| Crystal | System | Method | Remark | Result |
|---|---|---|---|---|
| otherwise bare AlN(10-10) surface | reaction Al(CH3)2* → AlCH3* + CH3* (decomposition of an adsorbed fragment; the group's CH3 moves to a surface Al atom that is three or more bonds from its site, and its Al atom bonds to a surface N atom that is two bonds from its site) at two bonded surface atoms (Al-H and N-Al(CH3)2), 1.23 nm² supercell | r2SCAN+rVV10 | - | d(C–Al) of the new bond in the product 1.97 angstrom; d(Al–N) of the new bond in the product 2.00 angstrom |
| fluorinated α-Al2O3(0001) with 10.2 F/nm² | ligand transfer F* + Zn(CH3)2 → CH3* + ZnF(CH3), which hands CH3 to a top Al atom (originally bonded to 2 O and 2 F), 1.37 nm² surface cell | r2SCAN+rVV10 | the starting site has a lower form | bond length of the newly formed C–Al bond in the product state 1.91 angstrom |